Ag2Te3 [Fdd2, no. 43] (+1.8% shear strain between [001] and [100]) was studied in MGGAC, where its computed bandgap energy equals 0.5 eV.
Cs3K2AuBi2 [R-3m, no. 166] (+5.4% shear strain between [0001] and [11-20]) was studied in DFT (LDA), where its computed bandgap energy equals 0.3 eV.